[optB88-vdW//rev-vdW-DF2] NO overlayer on the Si-terminated (011) face of PtSi (b < a < c axis setting), lateral cell area: 1.58 nm² (remark: not checked against measurements): ΔE_ads per adsorbate (mean, 0.6 nm^-2, negative = exothermic) = -1.41 eV, ΔE_ads per adsorbate (mean, 2.5 nm^-2, negative = exothermic) = -1.48 eV, ΔE_ads per adsorbate (mean, 3.8 nm^-2, negative = exothermic) = -1.46 eV, ΔE_ads per adsorbate (mean, 5.1 nm^-2, negative = exothermic) = -1.48 eV